First-principles data

tetragonal AlScY2O6 (P4/mmm, #123) by SevenNet-l3i5 (machine-learned potential) (remark: without LO-TO splitting) => maximum zone-center phonon frequency (no LO-TO splitting) 792 1/cm
monoclinic ZnGeSi2O7 (C2, #5) by rigid-ion Morse (force field) (remark: without LO-TO splitting) => maximum zone-center phonon frequency (no LO-TO splitting) 978 1/cm
orthorhombic NiCo2Pt3 (Cmmm, #65) by EAM (force field) (remark: without LO-TO splitting) => maximum zone-center phonon frequency (no LO-TO splitting) 245 1/cm
orthorhombic SnRb2O2 (P212121, #19), -1% biaxial strain in the (001) plane by GGA-PBE (remark: without LO-TO splitting) => maximum zone-center phonon frequency (no LO-TO splitting) 571 1/cm
rhombohedral ZnMgO2 (R3m, #160), +0.8% biaxial strain in the (0001) plane by GGA-PBEsol (remark: without LO-TO splitting) => maximum zone-center phonon frequency (no LO-TO splitting) 536 1/cm
tetragonal NaKH2 (P4/mmm, #123) by RPBE+D3 (remark: without LO-TO splitting) => maximum zone-center phonon frequency (no LO-TO splitting) 760 1/cm
rhombohedral Al2PSb (R-3m, #166) by SevenNet-l3i5 (machine-learned potential) (remark: without LO-TO splitting) => maximum zone-center phonon frequency (no LO-TO splitting) 270 1/cm
monoclinic Hg4SSe3 (Pm, #6) by Stillinger-Weber (force field) (remark: without LO-TO splitting) => maximum zone-center phonon frequency (no LO-TO splitting) 332 1/cm